DFT results

With WC, we obtain for a (101)-oriented surface of fct CoPt (13.1 Å thick film) a magnetic moment of 1.15 μ_B/atom.
Calculations on InAlS2O in C2, #5 with r²SCAN+D3(BJ) yield a theoretical band gap of 0.76 eV.
With PBE, we obtain for a neutral La vacancy in a sheet of LaTe3 (32-atom cell) a distance between the outermost atomic planes of 9.589 angstrom, an average outward displacement of the defect's nearest neighbors of -0.025 angstrom and a largest host-atom relaxation distance of 0.101 angstrom.
With PBE+D3(BJ), we obtain for the (11-20) surface of AlB2P2As in P3m1 (3.5 Å film) (remark: doubtful: it includes the strain energy of another functional's geometry) a surface energy of 1.00 J/m^2.
With HSEsol, we obtain for a (11-20)-oriented film of InGaNAs (approximately 7 Å thick, indexed in the ordered unit cell, with P on the outermost As sites) a theoretical band gap of 0.38 eV.
With PBEsol, we obtain for a (010)-oriented surface of TiGeSi in Fdd2, #43 (4.3 Å thick film) an electron work function of 4.21 eV.
With PBEsol, we obtain for a (10-10)-oriented surface of hcp yttrium in P63/mmc, #194 (15.6 Å thick film) a surface energy of 1.06 J/m^2.
With revPBE, we obtain for a (010)-oriented surface of YSc2AlN4 in Cm, #8 (6.3 Å thick film) an ionization energy of 3.25 eV.